Calculated properties

| crystal | space group | system | theory | remark | result |
|---|---|---|---|---|---|
| cubic Na₃PSe₄ | - | hole carriers | HSE06 with spin–orbit coupling | - | Seebeck coefficient at 600 K (doping 1e+18 per cm³) 632 μV/K; Seebeck coefficient at 600 K (doping 1e+19 per cm³) 434 μV/K; Seebeck coefficient at 600 K (doping 1e+20 per cm³) 243 μV/K; Seebeck coefficient at 600 K (doping 1e+21 per cm³) 98 μV/K |
| CuGaTeSe | #9 | - | r²SCAN+rVV10 and r²SCAN | signs depend on the cell's orientation | piezoelectric stress coefficient (e31) 0.07 C/m²; piezoelectric stress coefficient (e32) -0.06 C/m²; piezoelectric stress coefficient (e33) 0.00 C/m²; piezoelectric stress coefficient (e35) -0.01 C/m² |